First-principles data

| compound | case | method | remark | result |
|---|---|---|---|---|
| Ru (0001), bare | dichlorobis(cyclopentadienyl)hafnium adsorbed on a full inhibitor layer of (dimethylamino)trimethylsilane (bound by SiMe3(NMe2) → SiC5H14N* + ½ H2; 1.9 per nm²), less one molecule per cell,, 1.57 nm² surface unit cell, gas-phase pressure of 10 Pa | transition-state theory on r²SCAN+rVV10 | not checked against measurements; with estimated vibrations | log10 of the equilibrium fractional coverage by the intact molecule, ignoring reactions (250 °C) 0.0 |
| W (110), bare | HfCl4 adsorbed on a full inhibitor layer of benzenethiol (bound by PhSH → C6H5* + S* + ½ H2; 2.0 per nm²), 1.48 nm² surface unit cell, gas-phase pressure of 10 Pa | transition-state theory on r²SCAN+rVV10 | not checked against measurements; with estimated vibrations | log10 of the equilibrium fractional coverage by the intact molecule, ignoring reactions (250 °C) -2.1 |
| methylated a-SiO₂ (SiOCH model) with 2.8 Si-CH₃ and 1.4 OH per nm² | (1,3-cyclohexadiene)(p-cymene)ruthenium adsorbed, 1.45 nm² surface unit cell, gas-phase pressure of 10 Pa | transition-state theory on rev-vdW-DF2//r²SCAN+rVV10 | not checked against measurements; one patch of a glass that a learned potential made; the slab may have a lower form | log10 of the equilibrium fractional coverage by the intact molecule, ignoring reactions (250 °C) -8.5 |
| Mo (110), bare | bis(cyclopentadienyl)dihydridomolybdenum adsorbed on a full inhibitor layer of butanethiol (bound by BuSH → C4H9S* + ½ H2; 5.9 per nm²), 1.54 nm² surface unit cell, gas-phase pressure of 10 Pa | transition-state theory on r²SCAN+rVV10 | not checked against measurements; with estimated vibrations | log10 of the equilibrium fractional coverage by the intact molecule, ignoring reactions (250 °C) -10.0 |
| Cu (111), bare | pinacolborane adsorbed, 0.88 nm² surface unit cell, gas-phase pressure of 10 Pa | transition-state theory on rev-vdW-DF2//r²SCAN+rVV10 | this method missed its lab check on desorption | log10 of the equilibrium fractional coverage by the intact molecule, ignoring reactions (250 °C) -8.5 |
| amorphous HfO₂ surface bearing 6.7 OH groups per nm² | trimethylindium adsorbed, 1.19 nm² surface unit cell, gas-phase pressure of 10 Pa | transition-state theory on HSE06-D3(BJ)//r²SCAN+rVV10 | not checked against measurements; one patch of a glass that a learned potential made | log10 of the equilibrium fractional coverage by the intact molecule, ignoring reactions (250 °C) -1.8 |
| amorphous Al₂O₃ surface bearing 7.2 OH groups per nm² | butanoic acid adsorbed, 1.11 nm² surface unit cell, gas-phase pressure of 10 Pa | transition-state theory on optB88-vdW//r²SCAN+rVV10 | not checked against measurements; one patch of a glass that a learned potential made; the slab has a lower form | log10 of the equilibrium fractional coverage by the intact molecule, ignoring reactions (250 °C) -0.3 |
| NH₂/NH-terminated amorphous Si₃N₄ (4.3 NH₂/nm², 4.3 NH/nm²) | MoCl5 adsorbed on a full inhibitor layer of benzoic acid (bound by PhCOOH + NH2* → C7H5O2* + NH3; 4.3 per nm²), less one molecule per cell,, 1.16 nm² surface unit cell, gas-phase pressure of 10 Pa | transition-state theory on r²SCAN+rVV10 | not checked against measurements; one patch of a glass that a learned potential made; the slab has a lower form; with estimated vibrations | log10 of the equilibrium fractional coverage by the intact molecule, ignoring reactions (400 °C) -8.4 |
| clean (100)-oriented TiN surface | tricarbonyl(trimethylenemethane)ruthenium adsorbed on a full inhibitor layer of 1-hexyne (bound by BuCCH → C6H9* + ½ H2; 5.6 per nm²), less one molecule per cell,, 1.78 nm² surface unit cell, gas-phase pressure of 10 Pa | transition-state theory on rev-vdW-DF2//r²SCAN+rVV10 | not checked against measurements; with estimated vibrations | log10 of the equilibrium fractional coverage by the intact molecule, ignoring reactions (250 °C) -10.0 |